Simulation summary

Experiment gives GaP (F-43m) a shear modulus of 58 GPa (zincblende, isotropic polycrystal average), a Young's modulus of 142.9 GPa (zincblende, isotropic polycrystal average), a C11 of 140.5 GPa (zinc blende, 300 K), a C12 of 62.03 GPa (zinc blende, 300 K), a C44 of 70.5 GPa (cubic, single crystal) and a Poisson's ratio of 0.307 (zincblende). According to GFN1-xTB (tight binding), gallium monophosphide has a G_VRH of 37.07 GPa, a VRH Young's modulus of 94.37 GPa, a C11 of 104.3 GPa, a C12 of 51.75 GPa, a C44 of 46.69 GPa and a polycrystalline Poisson's ratio ν (Hill average) of 0.273.

At the EAM (force field) level, Ag2Pt2Mo3W [Pm] shows a G_VRH of 34.10 GPa and a VRH Young's modulus of 94.69 GPa.

According to PBEsol, Ge2SeTe [Cm] has a G_VRH of 34.13 GPa, a VRH Young's modulus of 82.28 GPa and a polycrystalline Poisson's ratio ν (Hill average) of 0.205.

According to MACE-MPA-0 (machine-learned potential), Ge2SnSiO8 [P1] has a G_VRH of 19.09 GPa, a VRH Young's modulus of 46.14 GPa, a highest phonon frequency at q = 0 for the cell used in the calculation of 969.3 cm⁻¹, a polycrystalline Poisson's ratio ν (Hill average) of 0.208, a longitudinal sound velocity v_l (polycrystalline) of 4.016 km/s and a transverse sound velocity v_t of the polycrystalline aggregate of 2.438 km/s.

According to LDA, Cd2SSe [Pmn21] has a G_VRH of 17.44 GPa, a VRH Young's modulus of 47.69 GPa, a polycrystalline Poisson's ratio ν (Hill average) of 0.368, a longitudinal sound velocity v_l (polycrystalline) of 3.935 km/s, a transverse sound velocity v_t of the polycrystalline aggregate of 1.800 km/s and a Debye temperature from elastic wave velocities of 204.1 K.

According to PET-OMat-S+D3(BJ) (machine-learned potential), spinel MgY2S4 has a G_VRH of 23.91 GPa, a VRH Young's modulus of 63.97 GPa, a C11 of 85.01 GPa, a C12 of 55.99 GPa, a C44 of 33.42 GPa and a polycrystalline Poisson's ratio ν (Hill average) of 0.338.

At the MACE-MPA-0 (machine-learned potential) level, Fe4AsP [P4mm] (remark: not the ground state) shows a G_VRH of 30.92 GPa, a VRH Young's modulus of 85.61 GPa, a C11 of 142.6 GPa, a C12 of 94.88 GPa, a C13 of 109.2 GPa and a C33 of 245.5 GPa.

According to SevenNet-l3i5 (machine-learned potential), GaAl3In2Sc4N10 [Cm] has a G_VRH of 88.13 GPa, a VRH Young's modulus of 230.9 GPa, a highest phonon frequency at q = 0 for the cell used in the calculation of 704.1 cm⁻¹, a Sc2InAl2N5–Sc2InGa2N5 mixing energy (R-3m endmembers as reference) of 2.749 meV per atom, a polycrystalline Poisson's ratio ν (Hill average) of 0.310 and a longitudinal sound velocity v_l (polycrystalline) of 7.698 km/s.